Simulation summary

Compound	Symmetry	Method	Remark	Maximum zone-center phonon frequency (no LO-TO splitting) [1/cm]
BaSI	Immm, orthorhombic	GGA-PBEsol	without LO-TO splitting	491